formula  symmetry  system  method  remark  result  measured
AuSn(100) surface  Pnma  8.7 Å thick film  DFT-r2SCAN  -  surface energy 0.66 J/m2  -
Ti4IrCu  P4/mmm  -  DFT-r2SCAN  -  volume 15.3 Å³/atom  -
CaMnRhP2(100) surface  I-4m2  3.9 Å thick film  MS-B86bl  doubtful: it includes the strain energy of another functional's geometry  surface energy 1.14 J/m2  -
cadmium oxide  Pmmn  neutral cadmium monovacancy (V_Cd) (site 2 of 2), simulation box of 24 atoms  DFT-HSE06  doubtful: a hybrid seldom loses a moment, so this one has probably kept a false state from its start  calculated widest gap near the Fermi level 0.671 eV; calculated gap between filled and empty levels 0.244 eV; net spin moment of the cell 0.000 μB; largest spin moment on one atom 0.431 μB  undoped CdO (rock-salt, Fm-3m): band gap = 0.8 eV (298 K, indirect)
Fe5Sn(10-10) surface  P-3m1  3.5 Å thick film  DFT (LDA)  doubtful: it includes the strain energy of another functional's geometry  surface energy 3.08 J/m2  -
CuCNS  P6_3mc  lead-on-copper substitution (Pb_Cu), sublattice concentration 1/8  DFT (LDA)  -  net spin moment of the cell 1 μB; largest spin moment on one atom 0.203 μB  -
Sc4IrCu2In  R-3m  neutral iridium monovacancy (V_Ir), 32-atom host supercell, chemical potentials taken from the elemental phases  DFT-r2SCAN  -  formation energy 3.27 eV  -
Ba3Cr2S6  R-3c  Sr substituting for Ba, 1 in 12  DFT-HSE06  not the ground state  calculated widest gap near the Fermi level 1.961 eV; calculated gap between filled and empty levels 1.961 eV; net spin moment of the cell 24 μB; largest spin moment on one atom 3.089 μB  -
Cs2RbK2CuSb2  R-3m  neutral copper monovacancy (V_Cu), simulation box of 32 atoms  DFT-HSE06  -  calculated widest gap near the Fermi level 0.804 eV; net spin moment of the cell 1 μB; largest spin moment on one atom 0.264 μB  -
Ti3Co2Al3(10-10) surface  P-62m  5.8 Å thick film  PET-OMat-S (machine-learned potential)  -  surface energy 2.18 J/m2  -
Mn4CoAl5(110) surface  P4/mmm  7.8 Å thick film  DFT-PBEsol  -  net magnetic moment 1.03 μB/atom  -
GaAl2As3  Cm  -  DFT-r2SCAN  -  hole mass (harmonic mean over directions) 0.222 m_e  -